[DFT-PBE] wurtzite mercury telluride, in the unit cell of CdTe: mean nearest-neighbour distance = 2.865 angstrom, ⟨d⟩ from the Hg site to its 4 NNs = 2.867 angstrom
[rVV10] HfSnS4, two-dimensional crystal: ionization energy = 6.71 eV
[DFT-PBEsol] tetragonal Pb2RuSnO6 in P4/mmm, 15 GPa: electronic density of states near the Fermi level (within about 0.2 eV) = 0.407 states/eV per atom, spin polarization around the Fermi energy = 5.89 %, largest on-site spin moment = 0.185 μB
[rev-vdW-DF2] hexagonal SnReSe4 in P-6m2: electronic density of states near the Fermi level (within about 0.2 eV) = 0.569 states/eV per atom